{"formula": "intermetallic PtCu3Al3", "sg": "R3m", "xc": "HSE06", "density of states within about 0.2 eV of the Fermi level [states/eV per atom]": 0.248}
{"formula": "Sn2As2Te5", "sg": "P-3m1", "case": "P-3m1 order with 14% unlike pairs", "xc": "rev-vdW-DF2", "formation energy [eV/atom]": -0.12}
{"formula": "C5H4N2O3Te2", "sg": "P-1", "xc": "r2SCAN+D3(BJ)", "remark": "doubtful", "hole mass (harmonic mean over directions) [m_e]": 2.272}
{"formula": "gold tin antimonide Au2SnSb", "sg": "P4/mmm", "xc": "r²SCAN", "calculated band gap [eV]": 0.00}